Formula	Space group	Case	Theory	Remark	Cr defect site moment along the supercell's total magnetic moment [Bohr magnetons]
CoSi<sub>2</sub>	Fm-3m	Co-site Cr	RPBE	it's magnetic in only some functionals	1.51
Ir	Fm-3m	Cr at a substitutional site	RPBE	it's magnetic in only some functionals	1.51